* monoclinic HfO2 in P21/c, C on O's site next to S on O's site, charge +1, at a 3-fold site of O, C1 symmetry, atom: the defect's C, with 1 S, 3 Hf and 2 O as neighbours: DFT (r2SCAN) on-site force constant along the stiffest axis (all other atoms fixed) 26.0 eV/Å², on-site IFC (intermediate axis, other atoms fixed) 17.3 eV/Å², minimum principal value of the onsite force-constant tensor Φ_ii (all other atoms clamped) 6.63 eV/Å²